Task: estimate the GW (G0W0@HSE06) result for In3GaP2As2 (Amm2) (+3.38% shear strain between [100] and [010]).
Answer: calculated band-gap energy 0.91 eV

Q: What does DFT (r2SCAN) give for CdO2Zn (#26)?
A: The cell parameter a is 3.382 Å, the length of lattice vector b is 5.991 Å, the lattice constant c is 5.473 Å, the calculated density is 6.282 g/cc and the average nearest-neighbor distance ⟨dNN⟩ is 2.022 Å.

Task: estimate the LAK result for L12 Pt3Ag (Pm-3m) (remark: doubtful).
Answer: density of states within about 0.2 eV of the Fermi energy 0.946 states/eV per atom

Q: What does DFT (r2SCAN) give for Pb3Rh5 (#65) (remark: without LO-TO splitting)?
A: The highest phonon wavenumber at q = 0 (without LO–TO splitting) is 200 1/cm.

Task: estimate the r²SCAN+D3(BJ) result for Ca2Cl2S (#164).
Answer: conduction-band effective mass 0.66 mₑ

Q: What does DFT (r2SCAN) give for MgSb2 (#33)?
A: The mean atomic volume is 36.1 Å3/atom.

Q: What does hybrid DFT (HSE06) give for AlGa3Mg2O8 (#166) (applied [11-20]–[1-100] shear of +4.5%)?
A: The calculated band-gap energy is 5.34 eV.

Q: What does DFT (LDA) give for Sn2S3 (ditin trisulfide) (#164)?
A: The lowest Γ-point phonon frequency excluding acoustic modes (imaginary reported as negative) is 57.31 1/cm.